- diffusion of the O interstitial or interstitialcy along the (10-11) twin boundary in WC-type TaN: r²SCAN (remark: not checked against measurements) migration barrier (along [1-210]) 3.61 eV, migration barrier (along [10-1-2]) 3.61 eV, migration barrier in the easiest direction minus the bulk's -0.64 eV, migration barrier in the easiest direction minus the bulk's, plus the segregation energy -3.87 eV
- cubic tantalum monocarbide (space group Fm-3m), Pd diffusion via vacancies, on C's site, paired with a vacancy of C: RPBE on r²SCAN geometries (remark: not checked against measurements; activation energies built on it missed their lab check) migration barrier (in all three dimensions) 3.07 eV, top of the highest hop in which the guest moves (above the lowest guest-vacancy pair) 2.57 eV
- tetragonal Ru2Al3 (space group I4/mmm), Bi diffusion via vacancies, on Al's site, paired with a vacancy of Al: r²SCAN (remark: not checked against measurements; an upper bound; activation energies built on it missed their lab check) migration barrier (within the (001) plane) 1.96 eV, upper bound on the migration barrier (in all three dimensions) 4.21 eV, top of the highest hop in which the guest moves (above the lowest guest-vacancy pair) 1.08 eV
- diffusion of the interstitial H in bulk CoSi2: RPBE+D4 (remark: the same calculation in r2SCAN missed its lab check) migration barrier 0.33 eV
- cubic tungsten mononitride (space group Pm-3m), interstitial Ca diffusion: r²SCAN (remark: not checked against measurements) migration barrier (in all three dimensions) 6.62 eV, solution energy at the highest saddle (against bulk Ca) 7.52 eV
- diffusion of the interstitial O along the coincidence interface of RuAl(110) with Si-terminated 3C-SiC(111), matched at 13:20 surface cells, rotated by 16.1°, SiC strained by 0.8% and -1.3%: r²SCAN (remark: this method missed its lab check; an idealized interface) migration barrier (along [001]) 2.53 eV, migration barrier (along [1-10]) 2.53 eV, migration barrier in the easiest direction minus the bulk's 0.93 eV, migration barrier in the easiest direction minus the bulk's, plus the segregation energy -1.69 eV
- diffusion of the pair of substitutional Si and a vacancy on Al sites in bulk L12 Al3Sc: RPBE (remark: not checked against measurements) migration barrier 0.99 eV
- orthorhombic titanium monosilicide (space group Pnma), Fe diffusion via vacancies, on Ti's site, paired with a vacancy of Ti, axes b < c < a: optB86b-vdW on r²SCAN geometries (remark: not checked against measurements; activation energies built on it missed their lab check) migration barrier (along [010]) 3.13 eV, upper bound on the migration barrier (in all three dimensions) 3.59 eV, top of the highest hop in which the guest moves (above the lowest guest-vacancy pair) 2.41 eV